* ThSc3Ru4 (R-3m): r²SCAN electron group velocity at the Fermi surface 5.03 10⁵ m/s
* U2Ni2In (P4/mbm): r²SCAN electron group velocity at the Fermi surface 1.43 10⁵ m/s
* Pa5Ni4In (P4/m): r²SCAN electron group velocity at the Fermi surface 2.61 10⁵ m/s
* PaNi3 (P63/mmc): r²SCAN electron group velocity at the Fermi surface 4.26 10⁵ m/s
* Ho2Ir (Pnma): r²SCAN electron group velocity at the Fermi surface 2.82 10⁵ m/s